DFT results

| compound | case | theory | remark | result |
|---|---|---|---|---|
| Cu2O(100) slab with 5.6 bridge-bonded OH per nm² (native Cu oxide model) | dicarbonyl(cyclopentadienyl)(ethyl)ruthenium adsorbed, 1.43 nm² cell | optB88-vdW//r2SCAN+rVV10 | not checked against measurements | molecular adsorption energy (negative if bound) -0.86 eV |
| hexagonal close-packed Ru(10-10) with one Ta adsorbate per cell | cut with its top layer 0.78 Å above the next, 92 Å² surface cell | r2SCAN meta-GGA | not checked against measurements | fraction of reflected electrons that keep their in-plane wavevector 0.61; fraction of electrons reflected into another band 0.53 |
| orthorhombic dinickel silicide | r2SCAN structure, axes b < a < c | DFT (PBEsol) | - | mean Fermi velocity 4.35 ×10⁵ m/s |
| gas-phase dissociative electron attachment e⁻ + GaMe(AsH3) → Ga(AsH3)⁻ + CH3 | - | PBE0-D3(BJ)//ωB97X-D3(BJ) | not checked against measurements | thermochemical threshold energy at 0 K 1.99 eV |
| amorphous In-Ga-Zn-O (In:Ga:Zn = 3:2:1) | O atom (neighbours Ga at 1.85 Å (which has 3 O), In at 2.10 Å (5 O), In at 2.14 Å (5 O); 2.1 Å from the defect) at an O vacancy (charge +1; the missing O was bonded to 3 In and 1 Ga; nearest metals Ga at 1.5 Å, In at 1.9 Å, In at 2.3 Å, In at 2.9 Å and Ga at 3.7 Å) | LAK on r2SCAN geometries | a learned potential made the glass; this form is never the stable one in HSE06 | net s spin on the atom (in its PAW sphere) 0.006 electrons; net p spin on the atom (in its PAW sphere) 0.056 electrons |
| dicobalt hexacarbonyl tert-butylacetylene adsorbed on β-Si3N4(0001) with 6.0 NH2 and 6.0 NH per nm² | coverage 0.67 per nm², intact | rev-vdW-DF2//r2SCAN+rVV10 | not checked against measurements | adsorption energy (negative if bound) -0.75 eV |
| the first transition state in the aqueous cleavage of the Si-Cl bond of Si(OSiH3)(OH)2-Cl (a cluster model of SiO2 with leftover Cl) by water (helped by HF) | 3 further explicit waters, etchant at 1 mol/L, associative path; at this point: Si-O forms and H transfer | ωB97M-V/SMD//B3LYP-D4 | - | Si-Cl Wiberg bond order (bond to the leaving group) 0.72; intrinsic atomic orbital charge on the central Si 1.76 e; intrinsic atomic orbital charge on the leaving Cl -0.45 e; Si-O Wiberg bond order (forming bond) 0.18 |
| formation of the CH2C(O)OH⁺/H⁻ ion pair (cation rearranged) in electron collisions with free AcOH molecules | parent molecule: acetic acid | ωB97M-V//ωB97X-D3(BJ) | not checked against measurements | thermochemical threshold energy at 0 K 11.57 eV |